| formula | system | functional | remark | surface stress along the 5.04 Å cell edge (tensile positive) [N/m] | tension-positive surface stress at right angles to the cell's 5.04 Å side [N/m] | absolute in-plane shear surface stress parallel to the 5.04 Å cell edge [N/m] |
|---|---|---|---|---|---|---|
| a free-standing (112) film of 8 cation layers cut from tetragonal (P42/nmc) HfO2 | indexed on a 3.6 × 3.6 × 5.2 Å cell, with 1 × (O replaced by 2 Cl) on each face per 36 Å² cell | r2SCAN+rVV10 | not checked against measurements; it may have no barrier to the lower form; only metastable | -1.64 | 1.89 | 0.65 |